First-principles data

r²SCAN predicts that ScInZnSe3 (P21/m, monoclinic) has an electron effective mass of 0.74 electron masses.
r2SCAN+D3(BJ)-ATM gives Al substituting for Si (Al_Si) (4-fold site) in SrRuSi3 (I4mm, tetragonal) (1 of 27 replaced) a density of states within about 0.4 eV of the Fermi level of 0.469 states/eV per atom.
r²SCAN gives Ru substituting for Rh (Ru_Rh) in YRh4Ge2 (P42/mnm, tetragonal) (1 of 16 replaced) a substitution energy of 0.60 eV.
SG4 gives Te substituting for I (Te_I) (3-fold site) in Rb2NbBr2I4 (C2/m, monoclinic) (1 of 16 replaced) (remark: doubtful: it includes the strain energy of another functional's geometry) a substitution energy of 0.84 eV.
PBEsol predicts that Bi substituting for Nb (site 2 of 2) in Nb2GeO6 (Cc) (1 in 8) has a theoretical widest gap near the Fermi level of 1.998 eV and a theoretical gap between filled and empty levels of 1.998 eV.
HSE06 gives the (0 1 0) surface of Ge5Si (P21/m, monoclinic) (H-terminated 6.0 Å slab) a theoretical smallest direct gap of 2.099 eV and a surface energy relative to the bulk and H2 molecules of 0.249 J/m².
HSE06 predicts that Sb substituting for Si (Sb_Si) (site 2 of 3) in Fe11Si5 (Pm-3m, cubic) (1 of 10 replaced) has a density of states within about 0.4 eV of the Fermi level of 0.410 states/eV per atom, a net spin moment of the cell of 50.51 μB and a largest spin moment on one atom of 2.974 μB.
TPSS gives Cr8BC3 (P422, tetragonal) a theoretical band gap of 0.00 eV.
HSEsol gives the (0 1 0) surface of MgHgS2 (Pmc21, orthorhombic) (14.0 Å thin film) a theoretical band gap of 2.34 eV.
r²SCAN predicts that B substituting for N in Zr6CN (P-31c) (1 in 4) has a lattice constant a of 5.731 Å, a lattice constant c of 10.65 Å, a mean distance from the doped site to its 6 nearest neighbours of 2.373 Å and a change in volume per atom of 1.185 %.
PBEsol gives the (1 1 0) surface of fergusonite lutetium orthoniobate (C2/c, monoclinic) (4.7 Å thin film) an ionization energy of 6.59 eV.
HSE06 predicts that Rb2MgZn2Se4 (C2/m) has a shortest distance between two atoms of 2.412 Å.